{"compound": "ordered Hf0.5Zr0.5O2", "space_group": "Pc", "system": "(W_Hf–La_Zr) defect complex, polar orthorhombic phase, Hf and Zr in alternate (001) planes, charge -1, spin 1, about C1 symmetry, nucleus: Hf with 7 O at 2.05 to 2.24 Å, 3.5 Å from the atom with the most spin", "method": "DFT-HSE06", "remark": "hardly checked against measurements for such a metal; the isotropic part lacks core polarization", "¹⁷⁷Hf A-tensor eigenvalue of smallest magnitude [MHz]": 5.23, "principal component of A(¹⁷⁷Hf) with the second-largest magnitude [MHz]": 5.46, "largest-magnitude principal value of the ¹⁷⁷Hf hyperfine tensor [MHz]": 6.30}
{"compound": "monoclinic HfO2", "system": "(Ba_Hf–Ba_Hf) defect complex, charge -1, spin 1/2, about C1 symmetry, nucleus: Hf with 7 O at 2.07 to 2.32 Å, 3.79 Å from the atom with the most spin", "method": "DFT-HSE06", "remark": "this charge is never the stable one; the isotropic part lacks core polarization", "¹⁷⁷Hf A-tensor eigenvalue of smallest magnitude [MHz]": 7.02, "principal component of A(¹⁷⁷Hf) with the second-largest magnitude [MHz]": 7.72, "largest-magnitude principal value of the ¹⁷⁷Hf hyperfine tensor [MHz]": 19.3}